| Crystal | Space group | Case | Functional | Remark | Result |
|---|---|---|---|---|---|
| TaWMo2N4 | P-3m1 | P = 6 GPa | r2SCAN-L | - | density of states N(E) averaged over approximately E_F ± 0.2 eV 0.337 states/eV per atom |
| Pb3Ge5 | Amm2 | - | PBEsol+SOC | doubtful: it includes the strain energy of another functional's geometry | enthalpy of formation 0.3 eV atom⁻¹ |
| Co3NiSi8 | Pm-3m | +4.5% (110) biaxial strain | WC | - | density of states N(E) averaged over approximately E_F ± 0.4 eV 0.321 states/eV per atom; strain energy 43.65 meV atom⁻¹; average in-plane stress (tensile positive) 10.04 GPa |
| BaCu2O2 | I41/amd | shear strain of +4.5% between the [100] and [001] directions | DFT-LDA | - | theoretical smallest valence-to-conduction band gap at the same k-point 1.344 eV |